Computed values

Crystal & Space group & Method & Remark & Highest zone-center phonon [cm-1] \\
\hline
Zn$_2$Zr$_3$Sc$_2$ & R3m, #160 & DFT (PBEsol) & without LO-TO splitting & 229 \\
Pt$_5$Co$_3$ & P4/mmm, #123 & DFT (PBEsol) & without LO-TO splitting & 264 \\
SnWS$_3$Te & Imm2, #44 & PET-OMAD-S (machine-learned potential) & without LO-TO splitting & 387 \\
Ga$_2$CuPdCa & I$\bar{4}$m2, #119 & DFT-LDA & without LO-TO splitting & 236 \\